Task: estimate the PBE result for K4I3F (Pm-3m) (remark: doubtful: the cell and its end members may not have kept one structure).
Answer: mixing energy relative to KI and KF in the Fm-3m structure 143.7 meV atom⁻¹

Q: What does PBE give for K4IF3 (Pm-3m) (remark: doubtful: the cell and its end members may not have kept one structure)?
A: The mixing energy relative to KI and KF in the Fm-3m structure is 264.1 meV atom⁻¹.